DFT (PBEsol) predicts that Ru3Ga4 (space group C2/m) has a density of states within about 0.2 eV of the Fermi energy of 0.748 states/eV per atom, a VRH shear modulus G of 38.25 GPa and an E_VRH of 105.0 GPa. SevenNet-0 (machine-learned potential) gives InSc₃Al₂N₆ (space group #156) a VRH shear modulus G of 53.64 GPa, an E_VRH of 143.8 GPa, an elastic modulus C11 of 223.1 GPa, an elastic modulus C12 of 107.2 GPa, an elastic modulus C13 of 118.8 GPa and an elastic modulus C33 of 212.8 GPa. DFT (PBE) gives CuAu-ordered In₀.₅Ga₀.₅Sb (-2.4% axial strain in the [100] direction) (remark: without LO-TO splitting) a highest optical phonon frequency at Γ of 203 cm⁻¹. PBE+D3 gives cubic K2SiF6 (space group Fm-3m) (-1.6% uniaxial strain along [001]) a strain energy of 0.563 meV atom⁻¹ and a uniaxial stress (tension positive) of -0.373 GPa. PET-MAD-S 1.6 (machine-learned potential) gives SnGe₃Si₂N₈ (space group #5) a cell volume per atom of 11 Å^3/atom. DFT (PBE) gives RuCo₃Si₄ (space group #146) (-1.5% isotropic strain within the (0001) plane) a density of states within about 0.2 eV of the Fermi energy of 0.530 states/eV per atom, a spin polarisation near the Fermi level of -42.33 %, a max. atomic spin moment m_s of 0.289 Bohr magnetons, a strain energy of 6.266 meV atom⁻¹ and a mean in-plane stress σ_∥ (positive = tensile) of -5.907 GPa. PBE0 gives AlB5N6 (space group P-62m) a calculated E_gap of 5.9 eV. PBE+SOC gives B1 NaBr (+1.5% isotropic strain within the (111) plane) a strain energy of 1.345 meV atom⁻¹ and a mean in-plane stress σ_∥ (positive = tensile) of 0.512 GPa.